At the DFT (PBEsol) level, Cu1 Ti2 V1 in P4_2/mmc shows a mean atomic volume of 14.0 Å3/atom.
According to r2SCAN meta-GGA, In1 Se4 Ta1 in P2/c (+1% uniaxial strain parallel to [100]) has a mean atomic volume of 25.1 Å3/atom.
According to optB86b-vdW, As1 Ir1 Te1 in Pmn2_1 has a mean atomic volume of 20.9 Å3/atom.
According to DFT-LDA, I4 Li2 Na1 Tl1 in Cmmm has a mean atomic volume of 30.8 Å3/atom.
At the rVV10 level, PtSn2S3Se3 in P3m1 shows a mean atomic volume of 23.5 Å3/atom.
According to PBEsol+D3, CaMg2AsSb in P3m1 has a mean atomic volume of 24.6 Å3/atom.
At the optB88-vdW level, As1 Li1 Ru1 in P-62m shows a mean atomic volume of 14.6 Å3/atom.
At the SG4 level, C3 Ta2 Zr1 in Immm shows a mean atomic volume of 11.4 Å3/atom.
According to WC, TaPdAl in I4mm has a mean atomic volume of 15.3 Å3/atom.
At the PET-MAD-S 1.6+D3(BJ) (machine-learned potential) level, Al4 As1 In1 P4 in R3m shows a mean atomic volume of 21.7 Å3/atom.
According to DFT (PBEsol), In1 N2 Sc1 in P3m1 (-3% uniaxial strain parallel to [1-100]) has a mean atomic volume of 14.6 Å3/atom.
At the HSE06 hybrid DFT level, InBNP in R3m (at 10 GPa) shows a mean atomic volume of 12.9 Å3/atom.
According to r2SCAN meta-GGA, Al1 Ba1 Ga1 Te4 in P-42m has a mean atomic volume of 35.9 Å3/atom.
At the MACE-MPA-0 (machine-learned potential) level, Ag1 Au1 Te1 Y2 in P-6m2 shows a mean atomic volume of 27.0 Å3/atom.
According to r2SCAN+D3(BJ), ZrSnPtS6 in P3m1 has a mean atomic volume of 21.4 Å3/atom.
According to r2SCAN meta-GGA, Al2 Ni3 Pd1 Ti2 in P-4m2 has a mean atomic volume of 13.2 Å3/atom.